Simulation summary

o-HfO2 (Pca2_1, orthorhombic), F–La complex (FO–LaHf), charge -1, spin 1/2, on the O site with 3 Hf at a mean 2.10 Å, about C1 symmetry, nucleus: F with 2 Hf at 2.15 to 2.17 Å and 1 La at 2.47 Å, part of the defect, 2.15 Å from the atom with the most spin; HSE (remark: this charge is never the stable one; the electron may be partly the host's own); local spin population from Voronoi analysis 0.007 electrons
Ir(100): cyclo[C(CH2CH2)CHCHCHCH]* → cyclo[C(CH2CH)CHCHCHCH]* + H*; harmonic transition-state theory on RPBE//rev-vdW-DF2; log10 of the forward rate constant in s⁻¹ at 200 °C 11.7; log10 of the forward rate constant in s⁻¹ at 300 °C 11.9; log10 of the forward rate constant in s⁻¹ at 400 °C 12.1; log10 of the reverse rate coefficient in s⁻¹ per surface site at 300 °C, for unit coverages of the reacting species 7.3
bare Ni(111), ordered monolayer of the phosphonic acid C12H27O3P (R-PO(OH)2 → RPO3* + H2, R = dodecyl), 4.81 molecules per nm², 1 per cell; rev-vdW-DF2 (remark: this kind of calculation missed its lab check); monolayer thickness (top atom of the uncoated surface to top atom of the molecules, excluding H) 15.2 Å
amorphous mixed oxide of indium, gallium and zinc in the atomic proportions 4:1:1, H atom (of a hydroxyl; nearest O at 1.019 and 1.58 Å; its O has Ga at 1.94 Å (which has 4 O), In at 2.20 Å (3 O), In at 2.32 Å (6 O)) at interstitial H (charge -1; as a hydroxyl; nearest metals Ga at 2.5 Å, Ga at 2.5 Å, In at 2.6 Å, In at 2.7 Å and In at 2.8 Å); HSE06 on r²SCAN geometries (remark: such values missed their lab check, which had only other elements; a learned potential made the glass; the structure isn't a minimum in HSE06; metals trap two of the electrons, and in HSE06 such forms are almost never as stable as charge +1); nuclear quadrupole coupling constant C_Q of ²H 0.155 MHz; EFG asymmetry parameter η 0.06